Simulation summary

ZrSnSi6C4Ge4 [No. 38]
functional: DFT (r2SCAN)
E_form: 0.2 eV atom⁻¹

Y3RhZn2 [P4/mmm]
functional: DFT (PBEsol)
E_form: -0.5 eV atom⁻¹

Ti-Cu compound TiCu3 [No. 221]
functional: hybrid DFT (HSE06)
remark: doubtful
E_form: 0.2 eV atom⁻¹

Cu-In-Sn-Bi compound Cu3InSnBi [No. 146]
functional: DFT (LDA)
remark: doubtful: it includes the strain energy of another functional's geometry
E_form: 0.2 eV atom⁻¹

Pd-Sn compound PdSn [No. 191]
functional: SCAN+rVV10
remark: doubtful: it includes the strain energy of another functional's geometry
E_form: -0.4 eV atom⁻¹

Ru-Pt-Ni compound Ru4PtNi [No. 8], Cm order with 38% unlike pairs
functional: optPBE-vdW
remark: doubtful: it includes the strain energy of another functional's geometry
E_form: 0.1 eV atom⁻¹

BiVO3 (bismuth vanadium oxide) [No. 161]
functional: vdW-DF-C09
remark: doubtful: it includes the strain energy of another functional's geometry
E_form: -1.9 eV atom⁻¹

NbS2 [P63/mmc]
functional: r2SCAN-L
remark: doubtful: it includes the strain energy of another functional's geometry
E_form: -1.2 eV atom⁻¹
experiment: NbS2 (phase not stated): formation enthalpy -356 kJ/mol (298.15 K)

CaIn2GeCl6 [No. 146]
functional: DFT (LDA)
remark: doubtful: it includes the strain energy of another functional's geometry
E_form: -1.4 eV atom⁻¹

Zr2CuGa3 [R-3m]
functional: mBEEF
remark: doubtful: it includes the strain energy of another functional's geometry
E_form: -0.6 eV atom⁻¹

MnFe2Ge3 [Cmmm]
functional: PET-OMat-S (machine-learned potential)
E_form: -0.2 eV atom⁻¹

Ti2TaSiGe5 [No. 5]
functional: DFT (PBEsol)
E_form: -0.5 eV atom⁻¹

Cs2O [R-3m]
functional: DFT (PBEsol)
E_form: -1.1 eV atom⁻¹
experiment: Cs2O (hexagonal, R-3m): formation enthalpy -346 kJ/mol (298 K)

AuGa3As2Se2 [No. 115]
functional: hybrid DFT (HSE06)
E_form: -0.4 eV atom⁻¹

SrSn2Sb2 [R-3m]
functional: LAK
E_form: -0.4 eV atom⁻¹

Ba2RuMgN [P4/mmm]
functional: DFT (LDA)
remark: doubtful: it includes the strain energy of another functional's geometry
E_form: -0.3 eV atom⁻¹